PBEsol+DMFT gives Mo_Ga in L12 Fe3Ga (1-in-8 replacement) a maximum PM-phase persistent d-shell moment of 1.806 μB and a largest equal-time local magnetic moment of any d shell of 2.332 μB. PBEsol+DMFT gives LuFe2 (space group P63/mmc) a maximum PM-phase persistent d-shell moment of 0.994 μB and a largest equal-time local magnetic moment of any d shell of 2.029 μB. PBEsol+DMFT gives Fe2AlGe (space group Fm-3m) a maximum PM-phase persistent d-shell moment of 0.244 μB and a largest equal-time local magnetic moment of any d shell of 1.635 μB. PBEsol+DMFT gives Os_Fe in epsilon-FeSi (space group P2_13, #198) (1-in-16 replacement) a maximum PM-phase persistent d-shell moment of 0.312 μB and a largest equal-time local magnetic moment of any d shell of 1.623 μB. PBEsol+DMFT predicts that V_Co^0 (next to 6 Co) in rhombohedral Ta4Co7Ag (space group R-3m, #166) (36-atom supercell) has a maximum PM-phase persistent d-shell moment of 0.613 μB and a largest equal-time local magnetic moment of any d shell of 1.569 μB. PBEsol+DMFT gives VIr3 (space group Pm-3m) a maximum PM-phase persistent d-shell moment of 0.160 μB and a largest equal-time local magnetic moment of any d shell of 1.817 μB. PBEsol+DMFT gives Si_C (site 1 of 4) in rhombohedral Ta5Ti2C7 (space group R-3m, #166) (dopant: Si, 14.3%) a maximum PM-phase persistent d-shell moment of 0.037 μB and a largest equal-time local magnetic moment of any d shell of 1.497 μB. PBEsol+DMFT gives the (111) surface of cubic Rb2MnI6 (space group Fm-3m, #225) (t_film = 12.8 Å) a maximum PM-phase persistent d-shell moment of 3.749 μB and a largest equal-time local magnetic moment of any d shell of 3.917 μB. PBEsol+DMFT gives Rh_Co in full-Heusler Co2FeSi (1-in-16 replacement) a maximum PM-phase persistent d-shell moment of 2.510 μB and a largest equal-time local magnetic moment of any d shell of 2.719 μB. PBEsol+DMFT predicts that TiO (space group P-62m) has a maximum PM-phase persistent d-shell moment of 0.000 μB and a largest equal-time local magnetic moment of any d shell of 1.477 μB. PBEsol+DMFT gives Fe2Co3Ni3 (space group P-1) a maximum PM-phase persistent d-shell moment of 1.555 μB, a largest equal-time local magnetic moment of any d shell of 2.273 μB and a quasiparticle mass renormalisation of 2.516. PBEsol+DMFT gives a (10-10)-oriented film of Mg6MnGa2 (around 14 Å in thickness, indices relative to the ordered structure's axes, outermost Ga exchanged for Al) a maximum PM-phase persistent d-shell moment of 3.178 μB and a largest equal-time local magnetic moment of any d shell of 3.329 μB. PBEsol+DMFT predicts that cubic ScTaFe4 (space group F-43m, #216) has a maximum PM-phase persistent d-shell moment of 0.880 μB and a largest equal-time local magnetic moment of any d shell of 2.009 μB. PBEsol+DMFT predicts that orthorhombic NaCuF3 (space group Pnma, #62) has a maximum PM-phase persistent d-shell moment of 0.964 μB and a largest equal-time local magnetic moment of any d shell of 0.984 μB. PBEsol+DMFT predicts that cubic TiIrCo4 (space group F-43m, #216) has a maximum PM-phase persistent d-shell moment of 0.610 μB and a largest equal-time local magnetic moment of any d shell of 1.606 μB. PBEsol+DMFT gives the (100) surface of BaCo2Ge2 (space group I4/mmm) (4.0 Å film) a maximum PM-phase persistent d-shell moment of 0.345 μB, a largest equal-time local magnetic moment of any d shell of 1.416 μB and a quasiparticle mass renormalisation of 1.510. PBEsol+DMFT predicts that the (110) surface of orthorhombic BaVS3 (space group C222_1, #20) (t_film = 11.4 Å) has a maximum PM-phase persistent d-shell moment of 0.985 μB, a largest equal-time local magnetic moment of any d shell of 1.884 μB and a quasiparticle mass renormalisation of 2.964. PBEsol+DMFT predicts that tetragonal Co4NiSi5 (space group P4/m, #83) has a maximum PM-phase persistent d-shell moment of 0.151 μB and a largest equal-time local magnetic moment of any d shell of 1.304 μB. PBEsol+DMFT gives V3Rh5 (space group Amm2) a maximum PM-phase persistent d-shell moment of 0.530 μB, a largest equal-time local magnetic moment of any d shell of 1.968 μB and a quasiparticle mass renormalisation of 1.380. PBEsol+DMFT predicts that Cd_Mn in orthorhombic Sr3MnN3 (space group Cmcm, #63) (1-in-4 replacement) has a maximum PM-phase persistent d-shell moment of 1.961 μB and a largest equal-time local magnetic moment of any d shell of 2.418 μB. PBEsol+DMFT gives orthorhombic MgPdCuO4 (space group Imma, #74) a maximum PM-phase persistent d-shell moment of 0.906 μB and a largest equal-time local magnetic moment of any d shell of 0.964 μB. PBEsol+DMFT predicts that hexagonal Ta3V3SiGe2 (space group P-62m, #189) has a maximum PM-phase persistent d-shell moment of 0.588 μB, a largest equal-time local magnetic moment of any d shell of 1.928 μB and a quasiparticle mass renormalisation of 1.435. PBEsol+DMFT gives tetragonal Co2NiAl (space group P4/mmm, #123) a maximum PM-phase persistent d-shell moment of 0.719 μB and a largest equal-time local magnetic moment of any d shell of 1.542 μB. PBEsol+DMFT gives tetragonal SrCoSi (space group P4/nmm, #129) a maximum PM-phase persistent d-shell moment of 0.088 μB, a largest equal-time local magnetic moment of any d shell of 1.348 μB and a quasiparticle mass renormalisation of 1.129.